Simulation summary

We ran HSE on a Zn(Ge) center in tetragonal GeO2 (charge 0, spin 1, about Cs symmetry, nucleus: O with 2 Ge at 1.81 to 1.83 Å and 1 Zn at 1.95 Å, 4.04 Å from the atom with the most spin) and found that its principal ¹⁷O hyperfine value (smallest in size) is 1.23 MHz, its principal ¹⁷O hyperfine value (middle in size) is 1.24 MHz, its principal ¹⁷O hyperfine value (largest in size) is -16.2 MHz and its core-polarization part of the isotropic ¹⁷O hyperfine coupling is 4.71 MHz.

When Y on Zr's site next to interstitial H in ZrSiO4 in I41/amd (charge -1, spin 1/2, about C1 symmetry, nucleus: O with 1 Si at 1.61 Å and 2 Zr at 2.20 to 2.22 Å, 2.22 Å from the atom with the most spin) is calculated with DD-PBE0 on HSE06 geometries (remark: this charge is never the stable one), the isotropic ¹⁷O hyperfine coupling a is 5.80 MHz, the axial ¹⁷O hyperfine coupling b (A∥ = a + 2b) is -1.75 MHz, the quadrupole coupling eQVzz/h of ¹⁷O is -2.71 MHz and the net spin on the atom (in its Voronoi cell) is 0.036 electrons.

When an O atom (neighbours Ga at 1.80 Å (which has 4 O), Zn at 1.92 Å (4 O), Ga at 1.93 Å (5 O)) in a-Ga-Zn-O (cation ratio Ga:Zn = 5:1) (pristine structure from quench run 6, 1 eV line broadening, absolute energy scale set by the measured peak of ZnO) is calculated with r²SCAN with half a core hole (remark: not checked against measurements; a learned potential made the glass), the peak cross-section of the O K-edge absorption (1st of 2 peaks) is 1.23 Mb and the peak cross-section of the O K-edge absorption (2nd of 2 peaks) is 0.69 Mb.

We ran harmonic transition-state theory on RPBE//rev-vdW-DF2 on Al(CH3)2Cl(ads) → Al(CH3)2(ads) + Cl(ads) on Al3Ti(110) (Al termination, I precoverage 6.4 nm⁻²) (slab cell with a surface area of 1.4 nm²) (remark: the surface itself rearranges; the layer rearranges into a lower form than its reference; an adsorbed state may be short-lived; the layer has a lower arrangement that the search missed; the saddle has no imaginary mode on a rigid slab; counts from the reactant's rearranged layer; the top may be too high, as its layer is in a higher form than the reactant's; may be too fast, as any rise to the separated fragments isn't counted; the reactant is unbound in this method, so this means little) and found that its log10 of the forward rate constant in s⁻¹ (200 °C) is 2.1, its log10 of the forward rate constant in s⁻¹ (300 °C) is 3.8 and its log10 of the forward rate constant in s⁻¹ (400 °C) is 5.0.